Calculated properties

crystal & space group & system & method & remark & result \\
\hline
hydroxylated anatase TiO2 (001) facet with 4.7 singly coordinated OH groups per nm² & - & C atom (in C4H10AlO; bonded to 3 H and Al) of the adsorbed product of the step O-H* + AlMe2(OiPr) → O-AlMe(OiPr)* + CH4, coverage 0.78 per nm² & PBEsol ΔSCF on r2SCAN+rVV10 geometries & not checked against measurements; the real surface's full reconstruction is left out; the product may have lower forms & core-level C 1s binding-energy shift (relative to C bonded to 3 H and Al in gaseous AlMe2(OiPr)) -0.96 eV \\
wurtzite AlN & - & nearest-neighbor Y_Al–N_i pair, charge +2, spin 1/2, about C1 symmetry, nucleus: Al with 4 N at 1.83 to 2.00 Å, 2.49 Å from the atom with the most spin & DD-PBE0 on HSE06 geometries & - & quadrupole coupling eQVzz/h of ²⁷Al 22.6 MHz; net spin on the atom (in its Voronoi cell) 0.018 electrons \\
non-crystalline In-Zn oxide of metal composition In:Zn = 5:1 & - & Zn atom (bonded to 4 O; 2.37 Å from the defect) at interstitial H (charge -1; as a hydroxyl; nearest metals Zn at 2.4 Å, In at 2.6 Å, In at 2.9 Å, In at 3.0 Å and In at 3.0 Å) & HSE06 on r2SCAN geometries & such values missed their lab check; a learned potential made the glass; the structure isn't a minimum in HSE06; it may ionize in a larger cell; metals trap two of the electrons, and in HSE06 such forms are almost never as stable as charge +1; includes a lasting rearrangement of the glass & quadrupole coupling C_Q of ⁶⁷Zn 16.1 MHz \\
β-Ga2O3 & C2/m & P on O's site, on the O site with 3 Ga neighbours at a mean 1.91 Å, net spin 1 μB at charge +2 and 0 μB at charge +1, in a metastable form at charge +1 & r2SCAN & one charge is never the lowest (negative U); this method missed its lab check & transition level above valence band (+2/+1) 1.33 eV; transition level below conduction band (+2/+1) 1.69 eV \\
the reaction Ir(acac)(CO)2* → Ir(acac)(CO)* + CO* on Ir(211) precovered with 7.7 CO per nm² & - & 1.82 nm² cell, acac: acetylacetonate & harmonic transition-state theory on r2SCAN+rVV10//rev-vdW-DF2 & the same calculation in rev-vdW-DF2 missed its lab check on clean surfaces' barriers; may be too fast, as any rise to the separated fragments isn't counted & log10 of the reaction probability per collision from the gas (300 °C, if the layer doesn't block it) 0.0 \\
PF2_ads → PF_ads + F_ads on aluminum-terminated NiAl(100) & - & - & r2SCAN+rVV10//rev-vdW-DF2 & not checked against measurements; an adsorbate has partly split & reaction energy (each species adsorbed separately) -1.29 eV \\
(0001)-oriented α-Al2O3 with a hydroxylated surface, 15.3 bridge-bonded OH per nm² & - & reaction O-H* + (O)2AlMe* → (O)3Al* + CH4 (later ligand exchange; following O-H* + AlMe3 → O-AlMe2* + CH4 and then O-H* + O-AlMe2* → (O)2AlMe* + CH4; the grafted Al is bonded to two O and one OH of the surface), 1.37 nm² cell & transition-state theory on r2SCAN+rVV10 & this method missed its lab check on barriers & log10 of the rate constant of crossing the barrier in s⁻¹ (100 °C) 0.4; log10 of the rate constant of crossing the barrier in s⁻¹ (200 °C) 3.0; log10 of the rate constant of crossing the barrier in s⁻¹ (300 °C) 4.8; log10 of the rate constant of crossing the barrier in s⁻¹ (400 °C) 6.0 \\
rutile SnO2, clean (110) surface & - & ordered monolayer of the carboxylic acid C13H23F3O2 (R-COOH → RCOO* + H*, R = 12,12,12-trifluorododecyl, H* on a surface anion), 2.33 molecules per nm², 1 per cell & rev-vdW-DF2 & this kind of calculation missed its lab check; sensitive to the slab's thickness; such changes were mostly too negative & change in work function on coating (the step in the vacuum level, with no band bending) -1.06 eV \\
H grain boundary diffusion along the Σ9 (114)[1-10] symmetric tilt boundary in fcc Rh & - & - & RPBE & the same calculation in r2SCAN missed its lab check & segregation energy from its most stable site in bulk Rh (negative if bound) -0.17 eV \\
IrAl & Pm-3m & point defect Ag_Ir & PBEsol on r2SCAN geometries & not checked against measurements & solution energy (against bulk Ag and bulk Ir) 2.06 eV \\
gas-phase oxygen atom transfer reaction Pt(CH3)2(CO) + N2O → PtO(CH3)2(CO) + N2 & - & - & CCSD(T)//ωB97X-D3(BJ) & the same calculation in ωB97M-V missed its lab check on activation energies; a lower saddle may exist; a far lower saddle may exist; its basis overbinds saddles with such heavy atoms, so the barrier is probably too low & activation enthalpy at 298 K (from separated reactants, singlet path) 116.6 kJ/mol \\
amorphous phase of In-Ga-Zn-O with 5:1:3 cation stoichiometry & - & Zn atom (bonded to 4 O at 1.92 to 2.04 Å) (the 2nd highest in coupling of 3 such), defect-free, quenched sample 5 & HSE06 on r2SCAN geometries & such values missed their lab check; a learned potential made the glass & quadrupole coupling C_Q of ⁶⁷Zn 19.1 MHz \\
adsorbed OOH on Ru(0001) with preadsorbed CH2CHCH2 at 2.9 per nm² & - & 1.02 nm² cell & rev-vdW-DF2 & this method missed its lab check on clean surfaces; an adsorbed state may be short-lived; a bond is so stretched that an adsorbate may be little more than its pieces; includes a transfer of charge that depends on the cell, and is probably overstated & change in adsorption energy from the clean surface (positive if weaker) 0.30 eV \\
α-quartz SiO2(10-10) with 7.6 × 10¹⁴ vicinal silanols cm⁻² & - & etch step (*O)3SiF + Cl2(g) → (*O)2SiClF + *OCl (Cl2 breaking the Si-O back bond), 1.31 nm² cell & rev-vdW-DF2//r2SCAN+rVV10 & not checked against measurements; the reference surface relaxed to a lower form & adsorption energy before reaction (negative if bound) -0.33 eV; reaction energy (from the separated reactants to the product) 2.39 eV; reaction energy (from the separated reactants to the product, at the best site found) 1.66 eV \\
2H-MoTe2 & P63/mmc & interstitial Ta & r2SCAN+rVV10 with HSE06 band edges & a lower state may be missing; not converged with the cell's size & zero phonon line (electron capture at charge +1) 0.77 eV; relaxation energy (electron capture at charge +1) 0.08 eV; emission width at 300 K (electron capture at charge +1) 0.15 eV \\
m-ZrO2 & - & nearest-neighbor Al_Zr–N_O pair, in its lowest form at each charge & DD-r2SCAN & not checked against measurements & relaxation volume (charge +2, Fermi level at the valence band top) -2.6 Å³; relaxation volume (charge +2, Fermi level at the conduction band bottom) -2.0 Å³; slope of the formation energy with tensile biaxial strain in the (001) plane (charge +2, Fermi level at the valence band top) -48 meV/%; slope of the formation energy with tensile strain under uniaxial stress along [100] (charge +2, Fermi level at the valence band top) -20 meV/% \\